At the optB88-vdW//rev-vdW-DF2 level, the Ru(CH₂CCH₂)/Ru(0001) adsorption system (remark: the same calculation in rev-vdW-DF2 missed its lab check) shows an E_form (ref. Ru(s), CH₄(g), H₂(g)) of 3.58 eV.
According to rev-vdW-DF2, the BF/Mo(321) adsorption system (remark: this method missed its lab check) has a formation energy (gas-phase references: BH₃, HF, H₂) of -2.80 eV.
According to r2SCAN, a peroxide center from intrinsic hole trapping (q = +2) in low-density amorphous InGaZnO₄ at 5.53 g/cc (mean of sites at the valence band edge, Fermi level at the conduction band edge, with respect to the perfect film) (remark: a learned potential made the glass; not checked against measurements, and a related check on crystals missed) has an E_f (q = +2) of 3.16 eV.